DFT results

| compound | space group | case | functional | remark | result |
|---|---|---|---|---|---|
| antiferrodistortive SrTiO<sub>3</sub> | - | Nb<sub>Ti</sub>–Mg<sub>Ti</sub> pair, defect charge of -1 | DFT-r2SCAN | such values missed their lab check | initial-state chemical shift of the oxygen 1s binding energy, referenced to the perfect lattice, for the atom with the higher value of 2 distinct kinds lying 2.9 Å from the centre of the defect 0.17 eV; defect-induced change in the 1s binding energy of one oxygen atom 3.9 Å from the center of the defect (initial-state model, relative to the perfect crystal) 0.06 eV; defect-induced change in the 1s binding energy of one oxygen atom 4.0 Å from the center of the defect (initial-state model, relative to the perfect crystal) -0.31 eV |
| H-terminated Si<sub>0.5</sub>Ge<sub>0.5</sub>(100)-(2×1), one H per dimer atom, with added O at 3.3 nm⁻² | - | recoil ejection of SiO2 from the surface, Si at z<sub>top</sub> − 2.69 Å (z<sub>top</sub> = highest atom), SiO<sub>2</sub> kicked as one unit along the outward normal with its shared ligands, bonded to the surface via 1 Si-Ge, 1 Si-O and 2 O-Si, A = 1.22 nm², T = 0 K, 16.15 eV recoil, single trajectory, fragment = kicked atoms + ligands that went with them − any that came off | r2SCAN molecular dynamics | - | peak force opposing the fragment's departure 7.98 eV/Å; rise of the departing fragment at the greatest force 0.53 Å |
| HfO2 | Pca21 | Si on Hf's site next to Zr on Hf's site, charge -1, spin 1/2, about C1 symmetry, nucleus: O with 1 Si at 1.68 Å and 2 Hf at 2.17 to 2.22 Å, 1.68 Å from the atom with the most spin | PBEsol on HSE06 geometries | the electron may be partly the host's own; the sign means little, as η is near 1 | ¹⁷O quadrupole coupling constant 3.00 MHz |
| reaction 116/5 Ti5Si3(s) + Ti(CH3CH(CH3)O)4(g) → 87/5 Ti5Si4(s) + 14 TiH2(s) + 12 TiC(s) + 4 TiO(s) | - | - | RPBE//rev-vdW-DF2 | this method missed its lab check, putting depositions too far uphill | E<sub>elec</sub>(products) − E<sub>elec</sub>(reactants) -17.06 eV; reaction free energy ΔG(T = 200 °C, p<sub>i</sub> = 1 bar for each gas) -15.57 eV; reaction free energy ΔG(T = 300 °C, p<sub>i</sub> = 1 bar for each gas) -14.77 eV; reaction free energy ΔG(T = 400 °C, p<sub>i</sub> = 1 bar for each gas) -13.95 eV |
| theta-Al<sub>2</sub>O<sub>3</sub> | - | N<sub>O</sub>–Hf<sub>Al</sub> pair, charge -1, spin 1/2, on the Al site with 6 O at a mean 1.93 Å and the O site with 4 Al at a mean 1.93 Å, about Cs symmetry, nucleus: Al with 6 O at 1.80 to 1.97 Å, 3.06 Å from the atom with the most spin, mean of 2 alike | DFT-HSE06 | - | e²qQ/h of ²⁷Al -4.84 MHz; EFG asymmetry parameter η 0.76; spin-up minus spin-down electron count in the atom's Voronoi cell 0.010 electrons; s-orbital spin population in the atom's PAW sphere 0.006 electrons; PAW-sphere p spin population of the atom 0.003 electrons; d contribution to the site's PAW-sphere spin magnetisation 0.002 electrons |
| β-Si<sub>3</sub>N<sub>4</sub> | P6<sub>3</sub>/m | point defect Rh<sub>Si</sub>, charge 0, spin 1/2, about Cs symmetry, nucleus: N with 2 Si at 1.71 to 1.72 Å and 1 Rh at 1.84 Å, 1.84 Å from the atom with the most spin | r2SCAN on HSE06 geometries | - | quadrupolar coupling constant C<sub>Q</sub> for nitrogen-14 0.77 MHz; spin-up minus spin-down electron count in the atom's Voronoi cell 0.082 electrons |
| α-cristobalite SiO<sub>2</sub>(101) with a single-silanol surface concentration of 4.9 × 10¹⁴ cm⁻² | - | reaction O-Al(OiPr)2* + H2O → O-Al(OH)(OiPr)* + iPrOH (co-reactant's ligand exchange; following O-H* + Al(OiPr)3 → O-Al(OiPr)2* + iPrOH; the grafted Al is bonded to one O and one OH of the surface), lateral cell size 1.63 nm² | HSE06-D3(BJ)//r2SCAN+rVV10 with a ωB97M-V cluster correction | not checked against measurements | E<sub>ads</sub> before reaction (negative = bound) -0.95 eV; E<sub>rxn</sub> (non-interacting reactants to non-interacting products) 1.18 eV; E(adsorbed products before desorption) − E(separated reactants) -0.80 eV; desorption energy E<sub>des</sub> of the gaseous product 1.98 eV |
| homogeneous gas reaction in which Pt(CH<sub>3</sub>)<sub>2</sub>(CO)<sub>2</sub> oxidatively adds HBr to afford PtH(CH<sub>3</sub>)<sub>2</sub>Br(CO)<sub>2</sub> | - | - | transition-state theory with Eckart tunneling on PW6B95-D3(BJ)//ωB97X-D3(BJ) | the same calculation in ωB97M-V missed its lab check on rates; may be far slower at low pressure | log10(k<sub>∞</sub>/cm³ molecule⁻¹ s⁻¹) at 100 °C -28.4; log10(k<sub>∞</sub>/cm³ molecule⁻¹ s⁻¹) at 200 °C -25.2; log10(k<sub>∞</sub>/cm³ molecule⁻¹ s⁻¹) at 300 °C -23.0; log10(k<sub>∞</sub>/cm³ molecule⁻¹ s⁻¹) at 400 °C -21.5 |